Simulation summary

vdW-DF-C09 run on CuBiBr2I2 (P2/m), 1.5 GPa finished: theoretical smallest direct gap = 0.405 eV
GGA-PBEsol run on La4FeCo3Si4 (I-42m) finished: density = 6.540 g/cm³, mean distance to the nearest neighbour = 2.537 Å, lattice constant a = 5.619 Å, lattice constant c = 14.48 Å, mean distance from the Co site to its 4 nearest neighbours = 2.300 Å
GW (G0W0 from PBE) run on w-BN, -0.8% isotropic strain within the (10-10) plane finished: theoretical band gap = 6.74 eV; vs measured: unstrained BN (hexagonal, P63/mmc): band gap = 6.4 eV (approximate)
PET-OMat-S (machine-learned potential) run on OsPt2Ni intermetallic (P4/mmm) finished: volume = 14.2 Å³/atom